DFT results

formula  case  functional  remark  Si-I distance at the transition state (a bond that the reaction forms) [Å]  iodine–carbon separation in the transition state for the bond that breaks [angstrom]
(100) silicon with a 2×1 dimer reconstruction and every dimer atom singly H-terminated  etch step (*Si)2(*SiH)Si• + CF3I(g) → (*Si)2(*SiH)SiI + CF3(g) (the dangling bond taking I from CF3I), simulation cell of 1.18 nm²  r2SCAN+rVV10  for a side route, as the step probably has no barrier  2.83  2.32